DFT results

When diamond-cubic germanium (space group Fd-3m, cubic) is calculated with r²SCAN, the energy relative to the lonsdaleite structure is -19.32 meV/atom.